Calculated properties

compound & symmetry & method & colour CIELAB (L*) & colour CIELAB (a*) & colour CIELAB (b*) & colour CIELAB (C*) \\
\hline
ZrNi$_4$Sn & #216 & r2SCAN & 81 & -1 & -1 & 2 \\